Q: What does SCAN+rVV10 give for an isolated sheet of Se3 Sn4 Te1 (in-plane strain: +0.75%, biaxial) (remark: doubtful)?
A: The average electron effective mass is 0.17 m_0.

Q: What does mBEEF give for O8 S1 Se1 Te2 in Cm, #8 (uniaxial strain ∥ [100]: -0.8%)?
A: The average electron effective mass is 0.60 m_0.

Q: What does PBEsol+D3 give for Ga1 Li1 S4 Zn2 in I-42m, #121?
A: The average electron effective mass is 0.22 m_0.

Q: What does MGGAC give for SrGeF in R-3m (+6.75% shear strain between [1-100] and [11-20])?
A: The average electron effective mass is 0.33 m_0.

Task: estimate the GLLB-SC result for C4 Ga4 Si1 in P63mc, #186 (-0.75% equibiaxial strain in (0001)).
Answer: average electron effective mass 0.31 m_0

Task: estimate the AM05 result for Al1 Ga1 N2 in P3m1, #156 (uniaxial strain ∥ [0001]: +2.4%).
Answer: average electron effective mass 0.23 m_0

Task: estimate the GGA-PBEsol result for Al1 Ga1 N6 Y4 in C2/m, #12.
Answer: average electron effective mass 0.31 m_0

Q: What does vdW-DF-C09 give for InAl2B2Sb4P in Imm2 (on the lattice of InAl2B2Sb4As) (remark: doubtful)?
A: The average electron effective mass is 0.19 m_0.

Q: What does r²SCAN+D3(BJ) give for C2HCl5 in Pnma, #62 (P = 0.5 GPa)?
A: The average electron effective mass is 1.87 m_0.

Q: What does HSE06 give for Cd2 Hg1 S1 Se2 in Cm, #8?
A: The average electron effective mass is 0.09 m_0.

Q: What does GGA-PBEsol give for Ca1 Cl6 Rb1 Sb1 in P312, #149?
A: The average electron effective mass is 1.19 m_0.

Q: What does r²SCAN give for Bi1 Li1 O6 Sc2 in R3, #146 (-2.25% equibiaxial strain in (0001)) (remark: doubtful)?
A: The average electron effective mass is 0.79 m_0.